H8Si12C4O23F2 (space group P1); r2SCAN meta-GGA; bulk modulus B: 29 GPa
Y4SbAs3 (space group Pm-3m, cubic); r²SCAN+rVV10; average volume per atom: 25.8 Å³ per atom
Hf3O5F2 (space group P-1); HSE06 hybrid DFT; calculated energy band gap: 6.49 eV
RbKNaTlF6 (space group P21); r2SCAN meta-GGA; net magnetic moment μ: 0.00 μ_B/atom
CoNiSi4 (space group P4/mmm, tetragonal), As at infinite dilution; r2SCAN meta-GGA; dilute heat of solution of As: 0.75 eV; ΔH_sol(As) at saturation: 0.92 eV; ΔV per As atom: 3.8 Å^3; enthalpy of solution at saturation relative to that from the pure element: 0.17 eV
Cr3B7O13Br (space group F-43c); r²SCAN+U; shear modulus: 107 GPa; modulus of elasticity in tension: 266 GPa
Sc2Zr3N5 (space group I4/mmm, tetragonal); r2SCAN meta-GGA; formation enthalpy: -2.06 eV/atom
In2SnS (space group I-42d); HSE06+D3; formation enthalpy: -0.22 eV/atom
In2Se5 (space group C2/m); r²SCAN+rVV10; formation enthalpy: -0.43 eV/atom
KNaBa4As2O (space group I4/mcm, tetragonal); r²SCAN+rVV10; mass per unit volume: 3.84 g cm⁻³; cohesive energy: 3.48 eV/atom
La3NiAlS7 (space group P63, hexagonal); r2SCAN meta-GGA; shear modulus: 28 GPa; modulus of elasticity in tension: 73 GPa
KLiCdTe2 (space group Cmc21, orthorhombic), interstitial hydrogen; r²SCAN+rVV10; H–host binding energy for a single guest atom: -1.77 eV; relaxation volume Ω_rel of an interstitial hydrogen atom: 4.6 Å^3; change in total magnetization of the cell upon insertion of one H atom: 1 Bohr magnetons
PbZnO2 (space group P-3m1, trigonal); r2SCAN meta-GGA; formation enthalpy: -1.38 eV/atom
NiSi4B28As30 (space group Cm, monoclinic); r2SCAN meta-GGA; average volume per atom: 14.1 Å³ per atom
La2MgO2 (space group I4/mmm, tetragonal); r2SCAN meta-GGA; shear modulus: 26 GPa; modulus of elasticity in tension: 66 GPa
Ag13Zn2 (space group P-1, triclinic), (1-11) surface; r2SCAN meta-GGA; E_surf: 0.95 J/m^2